According to PBEsol, LaCd5 (P6/mmm) has a V/N of 23.4 Å^3/atom.

According to r2SCAN+rVV10+SOC, Mg4ZnSe2Te3 (I-4m2) has a V/N of 29.3 Å^3/atom.

At the PET-OMat-S (machine-learned potential) level, In4CuPt (I422) shows a V/N of 20.6 Å^3/atom.

At the PET-MAD-S 1.6 (machine-learned potential) level, CuGe2As3 (Imm2) shows a V/N of 22.1 Å^3/atom.

At the PET-OMat-S (machine-learned potential) level, MgCa4Te5 (Immm) (-1% biaxial strain in the (001) plane) shows a V/N of 31.1 Å^3/atom.

At the r2SCAN level, InY2RbS4 (P-6m2) (+1% biaxial strain in the (11-20) plane) shows a V/N of 26.9 Å^3/atom.

At the PET-OMat-S+D3(BJ) (machine-learned potential) level, ZnMgS2 (P3m1) shows a V/N of 20.9 Å^3/atom.

According to PET-OMat-S+D3(BJ) (machine-learned potential), SnTiO4 (I-4m2) has a V/N of 12.9 Å^3/atom.

According to LDA, Ba2Ir2Zn (Immm) has a V/N of 23.4 Å^3/atom.

At the PET-OMat-S (machine-learned potential) level, GeSi4 (C2/m) shows a V/N of 21.0 Å^3/atom.

According to rigid-ion Morse (force field), ZrSr4Ba2O8 (I4/mmm) has a V/N of 18.9 Å^3/atom.

According to HISS, Hg2SeTe (R3m) has a V/N of 31.7 Å^3/atom.

According to EAM (force field), Pd3Pt (Cmmm) has a V/N of 14.6 Å^3/atom.

According to PBEsol, In2NAs (P-4m2) (-1.6% biaxial strain in the (001) plane) has a V/N of 20.9 Å^3/atom.

At the PET-OMAD-S (machine-learned potential) level, Ga4Pt3Ba (P4/mmm) shows a V/N of 19.5 Å^3/atom.

At the PET-MAD-S 1.6 (machine-learned potential) level, Nb2W2GeSi7 (P4mm) shows a V/N of 14.1 Å^3/atom.

At the PBEsol level, VNbN2 (P-6) shows a V/N of 9.6 Å^3/atom.

According to PBEsol, ZnSiAsSb (Cc) has a V/N of 24.0 Å^3/atom.

At the SOGGA level, Y2CuAg (Amm2) shows a V/N of 22.2 Å^3/atom.

According to PBEsol, NbTl2FrS4 (I-42m) has a V/N of 30.8 Å^3/atom.

According to LDA, GaNi2Nb (P4/mmm) has a V/N of 12.4 Å^3/atom.

According to LDA, Cu3Pt (Pm-3m) (at 3 GPa) has a V/N of 11.8 Å^3/atom.

According to BEEF-vdW, Mo2PtReS8 (P-6m2) has a V/N of 20.0 Å^3/atom.

At the MS1 level, Ir2HfY (P4/mmm) shows a V/N of 18.4 Å^3/atom.